DFT results

LaSbS in P4/nmm, No. 129; GGA-PBEsol; formation energy from the elements -1.64 eV atom⁻¹
bismuth tin arsenide Bi2Sn3As6 in R3m, No. 160; r²SCAN; formation energy from the elements 0.00 eV atom⁻¹
Ag-Ni-Sn compound Ag5NiSn2 in R3m, No. 160; r²SCAN; formation energy from the elements 0.09 eV atom⁻¹
scandium bismuth telluride Sc4BiTe3 in Pmmm, No. 47; GGA-PBEsol; formation energy from the elements -1.06 eV atom⁻¹
SiZr2N in Immm, No. 71; RPA@r2SCAN; formation energy from the elements -0.55 eV atom⁻¹
VTiTaB3 in Imm2; rev-vdW-DF2; formation energy from the elements -0.54 eV atom⁻¹
HfTiLiCuSn4 in Pmm2, No. 25; rSCAN (remark: doubtful: it includes the strain energy of another functional's geometry); formation energy from the elements -0.20 eV atom⁻¹
Mn-Fe-Co-Ni compound Mn6Fe3Co2Ni in Cc, No. 9; r²SCAN; formation energy from the elements 0.47 eV atom⁻¹
magnesium ruthenium oxide MgRuO4 in I4_1/amd, No. 141; SCAN (remark: doubtful: it includes the strain energy of another functional's geometry); formation energy from the elements -1.45 eV atom⁻¹
AlAsO4 (aluminium arsenate) in P1, No. 1; HSE; formation energy from the elements -1.94 eV atom⁻¹; vs lab value: AlAsO4 (P3121): formation enthalpy -1431.1 kJ/mol (298.15 K)
Mg-Ag-In compound Mg5AgIn in P4/mmm, No. 123; GAM; formation energy from the elements 0.14 eV atom⁻¹
Co2CuPtIr2Si6 in Pm; r²SCAN (remark: doubtful: the cells may differ in a second way, such as a distortion that only some of them made, so their differences needn't come from the stated change); formation energy from the elements -0.34 eV atom⁻¹
YSeCl in Pmmn, No. 59; SevenNet-0+D3(BJ) (machine-learned potential); formation energy from the elements -2.17 eV atom⁻¹
Hf-Ta-Nb compound HfTa3Nb4 in I4/mmm, No. 139; GGA-PBEsol; formation energy from the elements 0.04 eV atom⁻¹
Ti2Nb2Cr6CoNi in P2/m, No. 10; GGA-PBEsol; formation energy from the elements -0.11 eV atom⁻¹
W3SiC in Cmcm, No. 63; PET-OMAD-S (machine-learned potential); formation energy from the elements -0.08 eV atom⁻¹
potassium rhodium oxide K3RhO4 in I4/mmm, No. 139; AM05 (remark: doubtful: it includes the strain energy of another functional's geometry); formation energy from the elements -1.16 eV atom⁻¹
Pb3GeTeSSe2 in C2/m; SOGGA (remark: doubtful: it includes the strain energy of another functional's geometry); formation energy from the elements -0.35 eV atom⁻¹
Sb2STe2 in P2/m, No. 10; rev-vdW-DF2; formation energy from the elements -0.17 eV atom⁻¹
BaLa2Se3 in P-3m1; r²SCAN; formation energy from the elements -2.29 eV atom⁻¹
strontium gold oxide SrAuO2 in Cmmm, No. 65; MACE-MPA-0 (machine-learned potential); formation energy from the elements -1.58 eV atom⁻¹
Fe3PdNi12 in P4/mmm; GGA-PBEsol; formation energy from the elements -0.05 eV atom⁻¹
Mg-In compound Mg2In3 in R-3m, No. 166; GAM (remark: doubtful: it includes the strain energy of another functional's geometry); formation energy from the elements 0.04 eV atom⁻¹
cesium rubidium bismuth fluoride Cs2RbBiF6 in Fm-3m, No. 225; SOGGA; formation energy from the elements -2.62 eV atom⁻¹
tantalum nickel antimonide TaNi6Sb in P4/mmm, No. 123; WC (remark: doubtful: it includes the strain energy of another functional's geometry); formation energy from the elements -0.23 eV atom⁻¹
Li2Ga2O3Te in C2, No. 5; SevenNet-0 (machine-learned potential); formation energy from the elements -1.57 eV atom⁻¹
LuOBiS2 in P4/nmm, No. 129; r2SCAN+D3(BJ); formation energy from the elements -1.93 eV atom⁻¹
Hg3Mn3Se2Te4 in P3m1, No. 156; HSE (remark: doubtful: it includes the strain energy of another functional's geometry); formation energy from the elements -0.49 eV atom⁻¹
barium platinum copper antimonide Ba2PtCuSb2 in P-6m2, No. 187; HSE (remark: doubtful: it includes the strain energy of another functional's geometry); formation energy from the elements -1.00 eV atom⁻¹
niobium silicide NbSi in F-43m, No. 216; GGA-PBEsol; formation energy from the elements 0.98 eV atom⁻¹
SbInO3 in Pnma, No. 62; LDA (remark: doubtful: it includes the strain energy of another functional's geometry); formation energy from the elements -1.64 eV atom⁻¹
lanthanum ruthenium silicide La3RuSi in Pm-3m, No. 221; vdW-DF-cx; formation energy from the elements -0.12 eV atom⁻¹